Simulation summary

According to MACE-MPA-0 (machine-learned potential), O4RuTi [P-42_1m] has a polycrystalline shear modulus in the Voigt-Reuss-Hill approximation of 66.88 GPa, a Young's modulus E in the Hill approximation of 181.4 GPa, an elastic tensor component C11 of 251.3 GPa, an elastic tensor component C12 of 204.8 GPa, an elastic tensor component C13 of 169.2 GPa and an elastic tensor component C33 of 299.6 GPa.
At the EAM (force field) level, MoW6 [C2/m] shows a polycrystalline shear modulus in the Voigt-Reuss-Hill approximation of 154.0 GPa, a Young's modulus E in the Hill approximation of 394.9 GPa, a νH of 0.282, a polycrystalline longitudinal sound velocity of 5.322 km/s, an isotropic aggregate VS of 2.930 km/s and a Debye temperature ΘD from the average sound velocity of 387.0 K.
At the PBE level, HgZnTe2 [P-4m2] shows a polycrystalline shear modulus in the Voigt-Reuss-Hill approximation of 20.95 GPa, a Young's modulus E in the Hill approximation of 55.25 GPa, an elastic tensor component C11 of 79.54 GPa, an elastic tensor component C12 of 27.12 GPa, an elastic tensor component C13 of 43.56 GPa and an elastic tensor component C33 of 69.57 GPa.
According to MACE-MPA-0 (machine-learned potential), In2Al3AsSb4 [R3m] has a polycrystalline shear modulus in the Voigt-Reuss-Hill approximation of 21.02 GPa, a Young's modulus E in the Hill approximation of 54.87 GPa, an elastic tensor component C11 of 79.16 GPa, an elastic tensor component C12 of 32.45 GPa, an elastic tensor component C13 of 27.86 GPa and an elastic tensor component C33 of 88.24 GPa.
At the PBE level, S2Se2TeZn5 [I-4m2] shows a polycrystalline shear modulus in the Voigt-Reuss-Hill approximation of 27.70 GPa, a Young's modulus E in the Hill approximation of 71.72 GPa, an elastic tensor component C11 of 103.4 GPa, an elastic tensor component C12 of 26.28 GPa and an elastic tensor component C13 of 46.32 GPa.
At the Stillinger-Weber (force field) level, S4SeZn5 [R3m] shows a polycrystalline shear modulus in the Voigt-Reuss-Hill approximation of 27.10 GPa, a Young's modulus E in the Hill approximation of 73.31 GPa, an elastic tensor component C11 of 118.4 GPa, an elastic tensor component C12 of 63.26 GPa, an elastic tensor component C13 of 63.39 GPa and an elastic tensor component C33 of 130.0 GPa.
According to PET-OMat-S (machine-learned potential), marcasite-type OsP2 [Pnnm] has a polycrystalline shear modulus in the Voigt-Reuss-Hill approximation of 128.3 GPa, a Young's modulus E in the Hill approximation of 318.4 GPa, a νH of 0.241, a polycrystalline longitudinal sound velocity of 6.349 km/s, an isotropic aggregate VS of 3.707 km/s and a Debye temperature ΘD from the average sound velocity of 496.8 K.
According to LDA, zinc-blende aluminum phosphide has a polycrystalline shear modulus in the Voigt-Reuss-Hill approximation of 47.05 GPa, a Young's modulus E in the Hill approximation of 120.1 GPa, an elastic tensor component C11 of 131.8 GPa, an elastic tensor component C12 of 68.57 GPa, an elastic tensor component C44 of 61.41 GPa and a νH of 0.277.